{"compound": "BaSrZn2Si2", "space_group": "P-3m1, trigonal", "method": "r2SCAN", "lowest ω_opt(Γ) (< 0 if imaginary) [cm^-1]": 77.27}